Calculated properties

wurtzite AgBr (P63mc), (11-20) surface, 8.7 Å film by PBE → calculated smallest direct gap 1.714 eV [expt.: bulk AgBr (phase not stated): smallest direct gap 4.44 eV (4.2 K, exciton peak plus binding energy, optical absorption)]